Simulation summary

- monoclinic HfO₂ (No. 14), bismuth substituting for hafnium (Bi_Hf), charge 0, spin 1/2, about C1 symmetry, nucleus: O with 2 Hf at 2.02 to 2.12 Å and 1 Bi at 2.12 Å, 2.12 Å from the atom with the most spin: DFT-HSE06 (remark: this charge is never the stable one) p-orbital spin population in the atom's PAW sphere 0.098 electrons